When 197Au Mössbauer spectroscopy of tetragonal Sc2Mg2Ag2AuZn [P-4m2] is calculated with r2SCAN, the gold quadrupole splitting Δ is 0.08 mm/s.

When orthorhombic Sr6PdAu2 [Pnnm] is calculated with r2SCAN, the principal EFG component Vzz at the Au site is 4.75 ×10²¹ V/m² and the EFG asymmetry parameter η at the Au site is 0.39.

When tetragonal NbAs(001) on top of cubic Cu3TaSe4(100) is calculated with r2SCAN+rVV10 (remark: this method failed a lab check: work of separation), the ideal work of separation is 0.31 J/m^2.

We ran GW (G0W0 from r2SCAN) on stannite Cu2CdGeS4 and found that its computed band-gap energy is 1.55 eV. Measurements on Cu2CdGeS4 (orthorhombic, Pmn21) find a band gap of 2.05 eV.

When MnGa2Se4 [I-42m] is calculated with r2SCAN+SOC, the m_orb(Mn) for M ∥ c is 0.010 μB and the manganese orbital moment m_orb for S ∥ a is 0.014 μB.

When tetragonal Na3MoO4Cl [P4/nmm] (at 300 K) is calculated with r2SCAN, the median heat-carrier lifetime is 2.4 ps.

When V2CrGa [P4/mmm] is calculated with r2SCAN+SOC, the magnetocrystalline anisotropy K is -0.41 MJ/m³ and the MAE is -0.046 meV per magnetic atom.

When hexagonal K6CdTe4 [P63mc] is calculated with r2SCAN+rVV10 and r2SCAN, the m* (hole polaron) is 2.2 mₑ.

When the La(Ba) defect in trigonal BaBi2O6 [P-31m] (in equilibrium with the phases into which the crystal would decompose) is calculated with r2SCAN with HSE06 band edges (remark: further charges may be stable), the defect formation energy at mid-gap is -0.06 eV.

When monoclinic Cu2CdSiSe2S2 [C2] is calculated with r2SCAN, the root-mean-square displacement of copper atoms along a at 298 K is 0.131 Å, the rms displacement of Cu along the b axis at 298 K is 0.130 Å, the rms displacement of Cu along c at 298 K is 0.130 Å, the root-mean-square displacement of cadmium atoms along a at 298 K is 0.133 Å, the rms displacement of Cd along the b axis at 298 K is 0.119 Å and the rms displacement of Cd along c at 298 K is 0.119 Å.

We ran r2SCAN+rVV10 with HSE06 band edges on R-3m GeSb2Te4(0001) on R-3c InF3(01-12) (remark: this method missed its lab check) and found that its CBO (GeSb2Te4 relative to InF3) is -0.50 eV.

We ran G0W0 from r2SCAN, plus r2SCAN's shift by spin-orbit coupling on chalcopyrite CuGaS2 [I-42d] (on the r2SCAN structure) and found that its computed band-gap energy is 2.15 eV. When it is measured, the band gap is 2.43 eV (chalcopyrite, direct).

We ran r2SCAN on alpha-Cr5Al8 and found that its Curie point temperature is 804 K, its spin-wave stiffness coefficient is 2820 meV Å² and its exchange stiffness A is 11 pJ/m.

We ran r2SCAN on monoclinic Cu2ZnSiTe2S2 [C2] and found that its root-mean-square displacement of Cu along one axis at 298 K is 0.123 Å, its root-mean-square displacement of Zn along one axis at 298 K is 0.112 Å, its root-mean-square displacement of Si along one axis at 298 K is 0.087 Å, its root-mean-square displacement of Te along one axis at 298 K is 0.092 Å and its root-mean-square displacement of S along one axis at 298 K is 0.093 Å.

When triclinic K4UO5 [P-1] is calculated with r2SCAN+SOC (remark: The holes are so heavy that they may hop rather than move in bands, which the calculation assumes), the ratio of electrical conductivity to relaxation time at 900 K without doping is 2.7e-06 ×10¹⁸ per Ω m s.

We ran r2SCAN on LiHgPO4 [P-421m] and found that its principal EFG component Vzz at the Hg site is -45.5 ×10²¹ V/m² and its EFG asymmetry parameter η at the Hg site is 0.00.

We ran r2SCAN+SOC on holes in Ba2Sr2P2O [I4/mmm] (remark: The undoped crystal's own electrons and holes change the coefficient by 10 μV/K or more up to 10¹⁸ per cm³ at 900 K, and the second set's often at heavier doping and lower temperature too. Those values hang on the gap, and on giving electrons and holes the same relaxation time. r2SCAN usually makes a gap too narrow. HSE06 gives these bands a gap of 1.19 eV) and found that its maximum power factor divided by relaxation time at 300 K with a Seebeck coefficient magnitude of at least 100 μV/K is 7.1 ×10¹⁰ W/(m K² s).

When monoclinic BaTi5O11 [P21/c] is calculated with r2SCAN, the polaron-renormalized electron effective mass is 10 mₑ and the m* (hole polaron) is 9.0 mₑ.

When 193Ir Mössbauer spectroscopy of rhombohedral YIrF6 [R-3] is calculated with r2SCAN, the iridium quadrupole splitting Δ is 0.22 mm/s, the principal EFG component Vzz at the Ir site is 1.42 ×10²¹ V/m² and the EFG asymmetry parameter η at the Ir site is 0.00.

We ran r2SCAN+rVV10 on cubic Y3Al5O12(110) on top of orthorhombic Pb2OClF(001) and found that its ideal work of separation is 1.22 J/m^2 and its interfacial dipole is 0.40 eV.

We ran r2SCAN on rhombohedral Ca2BiZrO6 [R3] and found that its formation energy from the elements is -2.74 eV per atom.

When the 189Os Mössbauer spectrum of Tb4OsCl4 [C2/c] is calculated with r2SCAN+rVV10, the e²qQ for Os is 11.67 mm/s, the principal EFG component Vzz at the Os site is 16.4 ×10²¹ V/m² and the EFG asymmetry parameter η at the Os site is 0.10.

We ran r2SCAN on tetragonal Y4Ru3Pt [P4/mmm] and found that its principal EFG component Vzz at the Pt site is 2.24 ×10²¹ V/m² and its EFG asymmetry parameter η at the Pt site is 0.00.

When IrV2Te6 [C2/m] is calculated with r2SCAN, the principal EFG component Vzz at the Ir site is 10.9 ×10²¹ V/m², the EFG asymmetry parameter η at the Ir site is 0.22, the size of the Ir NMR quadrupolar coupling CQ is 214 MHz and the highest nuclear quadrupole resonance frequency of iridium is 108 MHz.